With DFT (r2SCAN), we obtain for a substitutional lead impurity at the molybdenum site in C11b MoGe2 (1 in 9) a density of states within about 0.4 eV of the Fermi energy of 0.300 states/eV per atom.

Calculations on a substitutional aluminum impurity at the indium site in In2Mg6N in P4/mmm (1 in 8) with DFT-LDA yield a density of states within about 0.4 eV of the Fermi energy of 0.330 states/eV per atom.

Calculations on a neutral tellurium monovacancy (5-fold site) in La6CaTe8 in I4/mmm (30-atom cell) with hybrid DFT (HSE06) yield a density of states within about 0.4 eV of the Fermi energy of 0.390 states/eV per atom.

Calculations on a substitutional silver impurity at the lithium site in Nb4LaLi3O12 in Im-3 (1 in 6) with DFT (PBEsol) yield a density of states within about 0.4 eV of the Fermi energy of 0.197 states/eV per atom.

Calculations on In6CPN in P-1 with r2SCAN+D4 yield a density of states within about 0.4 eV of the Fermi energy of 0.220 states/eV per atom.

With DFT (r2SCAN), we obtain for Al7Ga5 in C2/m a density of states within about 0.4 eV of the Fermi energy of 0.376 states/eV per atom.

Calculations on a substitutional silver impurity at the copper site in L21 AlCu2Ti (1 in 16) with optB86b-vdW yield a density of states within about 0.4 eV of the Fermi energy of 0.470 states/eV per atom.

Calculations on Co4PtNi3 in Pmma with DFT (PBEsol) yield a density of states within about 0.4 eV of the Fermi energy of 1.139 states/eV per atom, a DOS spin polarization near EF of -67.29 % and a largest single-site spin moment (m_max) of 1.754 Bohr magnetons.